First-principles data

Calculations on Cr diffusion along the Σ5 (310)[001] symmetric tilt grain boundary in fcc Au with RPBE (remark: the same calculation in r2SCAN missed its lab check) yield an energy difference between substitutional Cr and the most stable state of Cr there of 0.00 eV and an energy of the Cr–vacancy complex on Au sites above the most stable Cr configuration there of 0.15 eV.